{"compound": "monoclinic I6NbO2Ta", "space_group": "Cm", "method": "HSE06+D3(BJ)", "remark": "doubtful: the cell and its end members may not have kept one structure", "ΔE_mix vs. C2/m NbOI3 and C2/m TaOI3 [meV/atom]": -0.130}